Computed values

RPBE gives N diffusion along the Σ11 (332)[1-10] symmetric tilt grain boundary in bcc Ta (remark: the same calculation in r2SCAN missed its lab check) an E_segr vs the solute in its ground-state site in bulk Ta (<0 = bound) of -0.51 eV.